DFT results

DFT (r2SCAN) run on HfTiO4 in Pnc2 finished: calculated direct band gap = 3.61 eV
Boltzmann equation in PBEsol run on SrTa2S4 in Imm2, temperature: 300 finished: average lattice thermal conductivity at 300 K from the Boltzmann transport equation (PBEsol) = 8.16 W/m-K
r2SCAN+rVV10 run on ordered Cs0.75K0.25I in Pm-3m, No. 221 finished: mass per unit volume = 3.64 g cm⁻³, formation energy with respect to competing phases = 54 meV/atom, energy of cohesion = 2.85 eV atom⁻¹
r2SCAN+rVV10 run on K2AgVSe4 in Fddd, No. 70 finished: E_form = -0.99 eV atom⁻¹